First-principles data

With PBEsol+DMFT at 600 K with no U on the anions, paramagnetic, we obtain for cubic BaMoO3 (double counting: following, bands: pbesol, kelvin: 600) a gap in the paramagnetic DMFT spectral function of 0.0 eV, an effective mass enhancement from dynamical mean-field theory of 1.29, a DMFT electronic specific heat coefficient per formula unit of 5.8 mJ/(mol K²), a largest dynamically screened local magnetic moment along a single axis in the paramagnetic phase (DMFT) of 0.32 μB and a maximum instantaneous local moment along a single axis (DMFT) of 1.72 μB.
With HSE, we obtain for ErBO3 (C2/c) a ΔEf of -3.29 eV atom⁻¹.
Calculations on Na2Mg3F8 (C2/m, No. 12) with r²SCAN yield a V/N of 12.4 A^3/atom.
With r²SCAN, we obtain for HfGe2O6 (C2/c) a total magnetic moment per atom of 0.00 μ_B/atom.
Calculations on a (010) slab of La3Th3Si4 (Amm2, No. 38) with r²SCAN yield a work function Φ of 2.66 eV.
With r²SCAN, we obtain for beryllium selenate (I-4, No. 82) a bulk modulus of 34 GPa.
With r²SCAN, we obtain for ZnBe3Te4 (P-43m, No. 215) a G-modulus of 37 GPa and a Young's modulus E of 90 GPa.
Calculations on CaY2O4 (Fd-3m) with r²SCAN yield a total magnetic moment per atom of 0.00 μ_B/atom.
Calculations on chalcopyrite AGSe with QSGW with the vertex yield a quasiparticle band gap from QSGW including vertex corrections of 1.79 eV and a minimum vertical gap Eg,dir at the vertex-corrected QSGW level of 1.79 eV. As measured, AgGaSe2 (I-42d) has a band gap of 1.8 eV (chalcopyrite, 298 K) and a band gap of 1.81 eV (298 K, direct).
Calculations on ScInSe2 (R-3m, No. 166) with r²SCAN+rVV10 yield a bulk modulus of 48 GPa.
With r²SCAN, we obtain for Na2SrO2 (P-3m1, No. 164) a theoretical density of 3.64 g/cm^3 and an E_compound − E_competing phases of 17 meV atom⁻¹.
Calculations on Na4CuO3 (Cc, No. 9) with r²SCAN+U yield a calculated E_gap of 1.52 eV.
With r²SCAN+rVV10, we obtain for SrCl2F8 (I422, No. 97) a V/N of 15.5 A^3/atom.
With r²SCAN, we obtain for clinoenstatite (magnesium metasilicate) a G-modulus of 58 GPa and a Young's modulus E of 150 GPa. Experimentally, MgSiO3 (perovskite (GdFeO3 type), Pnma) has a shear modulus of 184.2 GPa (Hill average). Experimentally, MgSiO3 (phase not stated) has a Young's modulus of 90 GPa (ceramic).
Calculations on CuGa2AsSe2 (I-4m2) with r²SCAN+rVV10 yield a V/N of 21.9 A^3/atom.
With the RPA on the bulk modulus (on r²SCAN's orbitals), we obtain for MgCoGe (P4/nmm, No. 129) a RPA bulk modulus of 95 GPa.